DFT results

orthorhombic WGe2SiO8 (space group Cmm2) | DFT-PBEsol (remark: without LO-TO splitting) | highest zone-center phonon frequency 819 cm-1